Formula  Space group  System  Functional  Remark  Result
Sr2CuGaO3S  P4/nmm  (1 0 0) face, 5.8 Å film  LDA+U  doubtful: it includes the strain energy of another functional's geometry  surface energy per unit area 1.3 J m-2
NiAg4Al5  Pm  silicon-on-aluminum substitution (Si_Al) (site 1 of 5), 1 in 20  DFT-r2SCAN  -  lattice constant a 2.903 angstrom; unit-cell parameter b 4.251 angstrom; lattice parameter c 12.66 angstrom; average distance from the impurity site to the 12 nearest atoms 2.842 angstrom; atomic volume change ΔΩ/Ω0 -0.034 %
BaPd2SnSb  P-1  calcium-on-barium substitution (Ca_Ba), 1 in 6  DFT-PBEsol  -  density of states N(E) averaged over approximately EF ± 0.4 eV 0.499 states/eV per atom
Fe5Mn2Ni5  C2/m  -  MEAM (force field)  -  Hill shear modulus 61.53 GPa; isotropic Young's modulus in the Voigt–Reuss–Hill (VRH) scheme 164.4 GPa; highest Γ-point phonon frequency of the simulation cell 263.8 cm⁻¹; VRH Poisson's ratio 0.336; polycrystalline longitudinal elastic wave velocity vl 5.547 km/s; transverse sound velocity vt of the polycrystalline aggregate 2.755 km/s
Y3MoO6  R-3  tungsten-on-molybdenum substitution (W_Mo) (site 2 of 2), 1 in 4  DFT-HSE06  doubtful: the cells may be in different spin or electronic states, so their differences needn't come from the stated change  net spin magnetisation per cell 6 Bohr magnetons
NaBa3SbO6  R-3c  neutral Na-on-Sb antisite, 44-atom cell  optPBE-vdW  -  net spin magnetisation per cell 4 Bohr magnetons; maximum local spin moment 0.460 Bohr magnetons
tetragonal Ru2Al3  I4/mmm, #139  Bi incorporated on the Al sublattice (next to 6 Al and 8 Ru), 1 in 15  WC  -  density of states N(E) averaged over approximately EF ± 0.4 eV 0.253 states/eV per atom
SrMgCu2Zn2  P-3m1  (11-20) surface, 4.3 Å film  DFT-PBEsol  -  surface energy per unit area 1.0 J m-2
Rh2Co5  R-3m  -  SevenNet-l3i5 (machine-learned potential)  -  formation energy from the elements 0.1 eV atom⁻¹
Cd8SeS3Te4  Pm  -  PBEsol0  doubtful: it includes the strain energy of another functional's geometry  ΔH_mix relative to Cd2SeTe (R3m) and Cd2STe (R3m) 0.618 meV atom⁻¹
VCo3  P63/mmc  (0001) face, 6.0 Å film  PBEsol+DMFT  -  computed energy gap 0.0 eV
A15 Nb3Si  -  tantalum-on-niobium substitution (Ta_Nb), 1 in 24  DFT-PBEsol  -  ΔE_sub 0.1 eV
GaAlAsSb  P1  neutral Sb-on-As antisite (site 2 of 3), 36-atom cell, from the pure elements  optB86b-vdW  doubtful: it includes the strain energy of another functional's geometry  E_f 0.6 eV
Hf2Cu3Ga  Fmmm  neutral Ga-on-Hf antisite (next to 10 Cu, 2 Ga and 2 Hf), 36-atom cell  BEEF-vdW  -  density of states N(E) averaged over approximately EF ± 0.4 eV 0.650 states/eV per atom
SrMg2PtGa  -  film with its surfaces parallel to the (100) planes, about 9 Å thick, with Si for the outermost Ga  HISS  doubtful  density of states N(E) averaged over approximately EF ± 0.2 eV 0.487 states/eV per atom
Hf2Ti2C3N  R-3m  neutral vacant titanium site (Va_Ti), 32-atom cell  DFT-r2SCAN  -  density of states N(E) averaged over approximately EF ± 0.4 eV 0.194 states/eV per atom